- PbSnSSe(112̄0) surface [R3m, rhombohedral], 6.4-Å-thick slab: r2SCAN+rVV10 ionization energy 4.35 eV
- TaW₂N₃ [P6̄m2, hexagonal]: TPSS DOS near E_F (about ±0.4 eV) 0.462 states/eV per atom
- zinc-blende indium nitride(110) surface, 8.9-Å-thick slab: HSEsol ionization energy 5.95 eV
- CdMg₅O₆ [R3, rhombohedral]: PBEsol formation energy per atom -2.42 eV atom⁻¹
- SnSiO4 [P-421m]: SevenNet-0 (machine-learned potential) formation energy per atom -2.05 eV atom⁻¹
- GeSiO4 [I41md], (110) surface, 8.6 Å film: PBEsol calculated band gap 2.91 eV
- Mg₂CdHg₂S₂Te₃(010) surface [Cm, monoclinic], 8.7-Å-thick slab: HSE06 ionization energy 6.13 eV
- KCu₄S₃ [P4/mmm, tetragonal], neutral potassium self-interstitial (Kᵢ), 32-site supercell: PBEsol displacement d_max of the most displaced host atom 1.236 Å